Calculated properties

| compound | system | method | remark | initial-state O 1s binding-energy shift (relative to its element's mean in the defect-free film) [eV] | initial-state O 1s binding-energy shift (relative to the same atom without the defect) [eV] |
|---|---|---|---|---|---|
| InGaZnO$_{4}$ (amorphous) | O atom (neighbours Ga at 1.94 Å (which has 3 O), Zn at 1.94 Å (5 O), In at 2.18 Å (6 O), In at 2.20 Å (6 O); 3.75 Å from the defect) at an O vacancy holding one H (charge -1; as H on metal; the missing O was bonded to 1 In, 2 Ga and 1 Zn; nearest metals Ga at 2.0 Å, Zn at 2.0 Å, Ga at 2.2 Å, In at 2.4 Å and Zn at 3.3 Å) | r²SCAN | not checked against measurements; a learned potential made the glass; it may ionize in a larger cell; metals trap two of the electrons, and in HSE06 such forms are almost never as stable as charge +1; without the cell's charged background, about 0.2 eV higher per unit of positive charge; with the core hole its sign may differ | 0.02 | -0.61 |